Calculated properties

formula  space group  system  method  lattice thermal conductivity within one 100 nm grain (a) [W/(m K)]  lattice thermal conductivity within one 100 nm grain (b) [W/(m K)]  lattice thermal conductivity within one 100 nm grain (c) [W/(m K)]
tetragonal Hf2FePtBi2  I-42d  T = 600 K  r2SCAN meta-GGA  2.5  2.5  2.4